## α-Al2O3 [R-3c], C at the O position paired with C at the O position (CO–CO), charge +1, spin 1/2, about C1 symmetry, nucleus: Al with 3 O at 1.74 to 1.80 Å and 2 C at 2.02 to 2.06 Å, 2.02 Å from the atom with the most spin
r2SCAN on HSE06 geometries results
remark: the isotropic part lacks core polarization
isotropic ²⁷Al hyperfine coupling a: 16.2 MHz
axial ²⁷Al hyperfine coupling b (A∥ = a + 2b): 2.82 MHz

## MFM capacitor at V = 0 (film: Pca21 Hf0.5Zr0.5O2 (001), both electrodes: RuO2 (100) with O termination), 10 cation planes thick, ordered alloy, rutile RuO2 strained to fit the film, abrupt single-domain model, polarization counted from cubic fluorite, planes counted from the interface that the polarization points away from
r2SCAN+rVV10 results
remark: not checked against measurements
out-of-plane polar cation-anion offset in cation plane 8: 0.22 Å
out-of-plane polar cation-anion offset in cation plane 9: 0.21 Å

## SiO2 on 4H-SiC(11-20), Si atom (bonded to 2 O at 1.60 to 1.90 Å, 1 C at 1.90 Å and 1 Si at 2.44 Å; 1.6 Å from the defect's centre; 0.6 Å into the amorphous SiO2 from the interface) at an O vacancy with added H (charge +1; 0.7 Å into the amorphous SiO2 from the interface) in a stack
PBEsol ΔSCF on HSE06 geometries results
remark: atoms' shifts narrowly missed their lab check; one small model of the interface; the passivant doesn't stay bonded at the defect; the frozen core made Si's shifts 12% too large in test molecules
core-level Si 2p binding-energy shift (relative to the same atom without the defect): 0.54 eV
initial-state part of the Si 2p shift (relative to the same atom without the defect): 1.13 eV
final-state (screening) part of the Si 2p shift (relative to the same atom without the defect): -0.59 eV

## ferroelectric orthorhombic HfO2, Sc at the Hf position paired with an O-site vacancy (ScHf–VO), charge +2, spin 1/2, on the O site with 3 Hf at a mean 2.10 Å, about C1 symmetry, nucleus: Hf with 7 O at 2.03 to 2.24 Å, 2.24 Å from the atom with the most spin
HSE results
remark: the electron may be partly the host's own; the isotropic part lacks core polarization
principal ¹⁷⁷Hf hyperfine value (smallest in size): -14.5 MHz
principal ¹⁷⁷Hf hyperfine value (middle in size): -15.6 MHz
principal ¹⁷⁷Hf hyperfine value (largest in size): -17.0 MHz

## a-InGaZnO (In:Ga:Zn = 2:1:3), O atom (bonded to 2 Ga and 1 Zn; 3.88 Å from the defect) at interstitial H (charge -1; as H on metal; nearest metals Ga at 1.6 Å, In at 2.1 Å, In at 2.9 Å, Zn at 3.4 Å and Ga at 3.7 Å)
LAK on r2SCAN geometries results
remark: such values missed their lab check; a learned potential made the glass; usually not the lowest form at this charge; includes a lasting rearrangement of the glass
quadrupole coupling C_Q of ¹⁷O: 4.55 MHz

## hydroxylated α-cristobalite SiO2(101) (single silanols, 4.9 OH/nm²), band of the Zn-O stretch of O bonded to Hf and Zn (one mode per cell) at the reacting site after the step Zn-O-H* + Hf(NMe2)4 → Zn-O-Hf(NMe2)3* + HNMe2 (earlier: ZnMe2 binds at O-H and loses Me as CH4, then H2O replaces the grafted group's Me with OH, releasing CH4), simulation cell of 1.6 nm²
r2SCAN+rVV10 results
remark: such values missed their lab check in r2SCAN+rVV10; the product may have lower forms
harmonic wavenumber: 454 cm-1
harmonic wavenumber with D in place of H: 447 cm-1

## AlN, O at the N position paired with Zr at the Al position (ON–ZrAl), charge -2, atom: Al with 1 O at 1.86 Å and 3 N at 1.93 to 1.97 Å, 1.9 Å from the defect
r2SCAN ΔSCF results
remark: such values missed their lab check, which had only other elements
core-level Al 2p binding-energy shift (relative to the perfect crystal): -1.32 eV
initial-state part of the Al 2p shift (relative to the perfect crystal): -0.85 eV
final-state (screening) part of the Al 2p shift (relative to the perfect crystal): -0.47 eV

## reaction Pt(CH2CHCH2)2* → Pt(CH2CHCH2)(CH2CHCH)* + H* on Si-terminated PtSi(011) (axes b < a < c) precovered with 3.8 CH2CHCH2 per nm², A = 1.58 nm²
r2SCAN+rVV10//rev-vdW-DF2 results
remark: the same calculation in rev-vdW-DF2 missed its lab check on clean surfaces' barriers; the layer rearranges into a higher form than its reference, and a lower one may exist
activation barrier from the adsorbed reactant: 1.85 eV
energy of the transition state less that on the clean surface, both relative to the gas: 2.68 eV

## Re(0001) (clean surface), ordered monolayer of the amine C4H11N (R-NH2 → RNH2*, R = butyl)
BEEF-vdW on rev-vdW-DF2 geometries results
remark: this kind of calculation missed its lab check
packing density with the lowest energy per molecule (out of 3.81, 4.36 and 5.08): 3.81 molecules/nm²

## otherwise uncovered (10-10) surface of GaN, reaction H2(g) + C2H5* → H* + C2H6(g) (exchange with a surface group; the molecule's H atom bonds to the surface group's C atom, and the rest of the molecule stays on the surface) at a surface Ga atom, next to an H-covered N atom, in-plane cell area 1.32 nm²
transition-state theory on RPBE//r2SCAN+rVV10 results
remark: not checked against measurements
log10 of the rate of crossing the barrier in s⁻¹ (from the gas at 1 Torr, per free site, 700 °C): -3.1
log10 of the rate of crossing the barrier in s⁻¹ (from the gas at 1 Torr, per free site, 900 °C): -2.0
log10 of the rate of crossing the barrier in s⁻¹ (from the gas at 1 Torr, per free site, 1100 °C): -1.1

## a Si dangling bond (backed by two Si and one O) with added S near the interface of HfO2 on Si(001), 0.5 Å into the Si from interface 1, the upper (001) face of Si against HfO2
HISS results
remark: one site in one model; shallow levels aren't counted; a lower structure may be missing; the passivant also bonds to other atoms; the defect moves or rebonds away from this site
stable charge with the Fermi level at the VBM of Si: 1 e
stable charge with the Fermi level at the CBM of Si: -1 e

## the aqueous cleavage of the Si-Si bond of Si(SiH3)2F-SiH3 (a cluster model of silicon) by water (helped by NH3), 3 further explicit waters, etchant at 1 mol/L, associative path
r2SCAN-D4/SMD//B3LYP-D4 results
remark: this method missed its lab check; in ωB97M-V/SMD it lies below a neighboring minimum, so is no barrier from that side
Gibbs energy of the third transition state relative to the separated reactants (H transfer, 25 °C): 33.8 kJ/mol

## amorphous In-Ga-O with In:Ga = 1:2, O atom (bonded to 2 In and 1 Ga at 1.84 to 2.13 Å) (the lower in coupling of 2 such), quenched sample no. 8, free of defects
LAK on r2SCAN geometries results
remark: such values missed their lab check; a learned potential made the glass
quadrupole coupling C_Q of ¹⁷O: 5.02 MHz

## the reaction Rh(CH2CHCHCH2)(Cp)* → Rh(Cp)* + CH2CHCHCH2* on Rh(211) precovered with 11.2 H per nm², 1.78 nm² cell
harmonic transition-state theory on rev-vdW-DF2 results
remark: this method missed its lab check on clean surfaces' barriers; may be too fast, as any rise to the separated fragments isn't counted
log10 of the forward rate constant in s⁻¹ (200 °C): 12.7
log10 of the forward rate constant in s⁻¹ (300 °C): 12.8
log10 of the forward rate constant in s⁻¹ (400 °C): 12.9
log10 of the reaction probability per collision from the gas (300 °C, if the layer doesn't block it): 0.0

## anation of aqueous [Ru(H2O)6]²⁺ by Br⁻ yielding [RuBr(H2O)5]⁺ + H2O
LC-ωPBE-D3(BJ)/SMD//B3LYP-D4 with no outer waters results
remark: the same calculation in ωB97M-V/SMD missed its lab check; the method's mean absolute error on like measurements is 10.4 log units
log10 of the binding constant at 25 °C: 9.0

## 4H-SiC [P63mc], Rh on Si's site, 4H polytype, charge -2, spin 3/2, on the hexagonal site of Si, about C3v symmetry, nucleus: C with 4 Si at 1.86 to 1.91 Å, 4.77 Å from the atom with the most spin, mean of 9 alike
r2SCAN on HSE06 geometries results
remark: in a test radical the isotropic part was over 25% off the all-electron value
isotropic ¹³C hyperfine coupling a: 6.92 MHz
axial ¹³C hyperfine coupling b (A∥ = a + 2b): 0.78 MHz

## interstitial Sn in amorphous Zr2Al2O7, +2 charge state, Fermi level at the middle of the gap, averaged over supercells using the most stable site in each
PBEsol on r2SCAN geometries results
remark: not checked against measurements; a learned potential made the glass
solution energy (against bulk Sn): 0.74 eV
solution energy (against a free Sn atom): -2.82 eV

## normal Al-O bond in the near-interface region of Al2O3 on As-terminated In0.5Ga0.5As(001), 1.0 Å into the amorphous Al2O3 from interface 1, the upper As-terminated (001) face of In0.5Ga0.5As against Al2O3, total charge 0, reaction: Al-O + NH3 → Al-NH2 + H-O
HISS + transition-state theory with a kT/h prefactor results
remark: one path at one site in one model; the bonds that change differ from those named; an end point may not be fully relaxed; not checked against measurements
log10 of the zero-point-corrected forward rate per second (at 125 °C): -23.2
log10 of the zero-point-corrected forward rate per second (at 400 °C): -8.2

## amorphous In-Ga oxide (In:Ga = 1:1), O atom (neighbours Ga at 1.96 Å (which has 4 O), Ga at 2.00 Å (4 O), In at 2.15 Å (5 O), In at 2.23 Å (6 O); 2.98 Å from the defect) at an O vacancy (charge +2; the missing O was bonded to 1 In and 2 Ga; nearest metals In at 2.2 Å, Ga at 2.4 Å, Ga at 2.8 Å, In at 2.9 Å and In at 3.4 Å)
r²SCAN results
remark: such values missed their lab check; a learned potential made the glass; includes a lasting rearrangement of the glass
quadrupole coupling C_Q of ¹⁷O: 1.71 MHz
field-gradient asymmetry η: 0.48

## Si-O bond breaking by OH⁻(aq) in SiO2 modeled as a Si(OSiH3)(OH)2-OSiH3 cluster, microsolvated by 2 extra waters, 1 mol/L etchant, associative route
ωB97M-V/C-PCM//B3LYP-D4 results
remark: this method missed its lab check; the change with temperature is unreliable
log10 of the Eyring rate per bond in s⁻¹ (80 °C, 1 mol/L of etchant): 5.2

## clean InAs(110), etch step *InBr + Br2(g) → *InBr-Br + Br (on 1 As), where Br is shared with In (Br2 splitting its Br-Br bond; once the site has reacted with 1 Br2), cell area 1.57 nm²
RPBE//r2SCAN+rVV10 results
remark: not checked against measurements; a barrierless path may exist; a higher saddle may lie on the way; a lower path may exist; the saddle covers only a later part of the step
activation barrier (from the start of the path): 0.24 eV
transition-state energy (relative to the separated reactants): -1.39 eV

## W-atom interstitial in amorphous SiCN:H film material with hydrogen concentration of 39 at.%, +2 charge state, Fermi level at the middle of the gap, averaged over supercells using the most stable site in each
DD-PBE0 on r2SCAN geometries results
remark: not checked against measurements; the glass is a bond-switching model; the glass settled further in some cells
solution energy (against a free W atom): -1.86 eV

## a-HfAl2O5, one Kr atom, most favorable site in one cell, center to nearest glass atom 2.09 Å before insertion, shortest contact after insertion 2.62 Å for Kr–O, no thermal motion
r2SCAN+rVV10 results
remark: a learned potential made the glass; bonds of the glass change
Bader charge of Kr: -0.01 e
largest displacement of an atom of the glass: 0.75 Å
strain energy of the glass: 0.86 eV

## bare (110)-oriented Mo, band of the antisymmetric Mo-C stretch of C bonded to three Mo, O and W (the 3rd highest in wavenumber of 3 such; one mode per cell) at the reacting site after the step W(CO)6 → W(CO)5* + CO*, simulation cell of 1.1 nm²
rev-vdW-DF2 results
remark: such values missed their lab check in r2SCAN+rVV10; the product may have lower forms
harmonic wavenumber: 324 cm-1

## amorphous Ga-Zn-O with Ga:Zn = 1:1, O atom (bonded to 2 Ga and 1 Zn; 2.78 Å from the defect) at an O vacancy holding one H (charge -1; as H on metal; the missing O was bonded to 2 Ga and 1 Zn; nearest metals Ga at 1.4 Å, Ga at 2.0 Å, Zn at 2.0 Å, Ga at 3.3 Å and Ga at 3.5 Å)
HSE06 on r2SCAN geometries results
remark: such values missed their lab check; a learned potential made the glass; metals trap two of the electrons; includes a lasting rearrangement of the glass
quadrupole coupling C_Q of ¹⁷O: 5.67 MHz

## cleavage of hydrogen from surface-bound CH3NH2, with CH3NH and H both staying adsorbed, on Mo5Si3(110) terminated by silicon
RPBE//rev-vdW-DF2 results
remark: not checked against measurements
reaction energy (each species adsorbed separately): -0.76 eV

## hexafluorobutadiene adsorbed on bare β-Si3N4(0001), coverage 0.67 per nm², intact
r2SCAN+rVV10 results
remark: the surface is metastable, as it has a lower form; at best metastable, as a reacted form is lower in r2SCAN+rVV10
deformation energy of the surface: 1.25 eV
deformation energy of the adsorbate: 4.42 eV
interaction energy of the deformed adsorbate and surface: -8.75 eV
nonlocal dispersion term of the adsorption energy: -0.46 eV

## ZnS [F-43m], O_S at the perfect screw dislocation, Burgers vector 1/2⟨110⟩, line along ⟨110⟩, core structure: shuffle set, in the middle of a six-membered ring, one defect per 15.2 Å of line
HSE06 on r2SCAN geometries results
remark: not checked against measurements
most stable charge state (at the core, Fermi level at mid-gap): 0.00 e
most stable charge state (in the bulk, Fermi level at mid-gap): 0.00 e
transition level above the bulk valence band (+2/0, at the core): 0.56 eV
transition level above the bulk valence band (0/-2, at the core): 2.96 eV

## Pd in place of one Ti atom 4.0 Å below the Al-terminated Al3Ti(110) surface
rev-vdW-DF2 results
remark: this method missed its lab check on pure metals
substitution energy (Pd taken from solid Pd, Ti returned to solid Ti): -0.09 eV

## a-InGaZnO (In:Ga:Zn = 1:1:2), O atom (bonded to 1 Ga and 3 Zn; 3.42 Å from the defect) at an O vacancy (charge +2; the missing O was bonded to 4 Zn; nearest metals Zn at 2.2 Å, Zn at 2.5 Å, Zn at 2.6 Å, Ga at 3.3 Å and Ga at 3.6 Å)
HSE06 on r2SCAN geometries results
remark: such values missed their lab check; a learned potential made the glass
quadrupole coupling C_Q of ¹⁷O: 2.69 MHz

## amorphous Ga-Zn-O with Ga:Zn = 2:1, Zn atom (bonded to 4 O; 3.00 Å from the defect) at interstitial H (charge -1; as H on metal; nearest metals Ga at 1.6 Å, Ga at 2.7 Å, Zn at 3.0 Å, Zn at 3.0 Å and Ga at 3.1 Å)
HSE06 on r2SCAN geometries results
remark: such values missed their lab check; a learned potential made the glass; usually not the lowest form at this charge
quadrupole coupling C_Q of ⁶⁷Zn: 13.5 MHz

## H at the Σ7 symmetric tilt grain boundary of bcc W with boundary plane (321) and tilt axis [-111], 0.94 nm² per solute atom
r²SCAN results
remark: this method missed its lab check
segregation energy from an interstitial site in bulk W (negative if bound) (most stable site): -1.01 eV